Calculated properties

DFT (r2SCAN) predicts that MnCo<sub>2</sub>B<sub>4</sub> in Immm (up-up-down-down antiferromagnetic order) has a total magnetic moment per atom of 0.0 Bohr magnetons per atom.
MS0 gives CrV<sub>2</sub>MoO<sub>6</sub> in R3 (remark: doubtful) a total magnetic moment per atom of 0.0 Bohr magnetons per atom.
DFT-PBEsol predicts that Nd2FeNiO6 in P4/mmm has a total magnetic moment per atom of 1.0 Bohr magnetons per atom.
hybrid DFT (HSE06) gives Co3Pb in Cmcm a total magnetic moment per atom of 1.3 Bohr magnetons per atom.
hybrid DFT (HSE06) gives Ca<sub>2</sub>NiN<sub>2</sub> in I4/mmm ([001], [110] shear strain component = +3.6%) a total magnetic moment per atom of 0.0 Bohr magnetons per atom.
TASK predicts that B1 neptunium monoselenide has a total magnetic moment per atom of 2.3 Bohr magnetons per atom.
rVV10 predicts that C<sub>12</sub>H<sub>36</sub>Cl<sub>12</sub>O<sub>6</sub>S<sub>6</sub>Tc<sub>3</sub> in P-1 has a total magnetic moment per atom of 0.1 Bohr magnetons per atom.
hybrid DFT (HSE06) gives K<sub>3</sub>MnCl<sub>5</sub> in I4/mcm (AFM, alternating (101) planes) a total magnetic moment per atom of 0.0 Bohr magnetons per atom.
r²SCANh predicts that GdCuO2 in P63/mmc has a total magnetic moment per atom of 1.8 Bohr magnetons per atom.
OFR2 gives Sc<sub>3</sub>Fe<sub>2</sub>RuSi<sub>3</sub> in Amm2 (-3.6% (001) biaxial strain) a total magnetic moment per atom of 0.0 Bohr magnetons per atom.
HISS predicts that ScMn<sub>2</sub>Zn<sub>4</sub> in I4/mmm (remark: not the ground state) has a total magnetic moment per atom of 1.1 Bohr magnetons per atom.
DFT (r2SCAN) gives NpF<sub>3</sub> (neptunium trifluoride) in P6<sub>3</sub>/mmc a total magnetic moment per atom of 1.0 Bohr magnetons per atom.
hybrid DFT (HSE06) predicts that MnCl<sub>3</sub> (manganese(III) chloride) in R-3 has a total magnetic moment per atom of 1.0 Bohr magnetons per atom.
TM predicts that MnFe<sub>3</sub>Pb<sub>4</sub> in R3 has a total magnetic moment per atom of 1.3 Bohr magnetons per atom.
hybrid DFT (HSE06) gives Fe<sub>3</sub>N<sub>2</sub> in R-3c (magnetic moments in a 120° arrangement) a total magnetic moment per atom of 0.0 Bohr magnetons per atom.
r²SCAN+rVV10 predicts that SnTiMoSe<sub>6</sub> in P3m1 (keeping the SnZrMoSe<sub>6</sub> lattice) (remark: doubtful) has a total magnetic moment per atom of 0.0 Bohr magnetons per atom.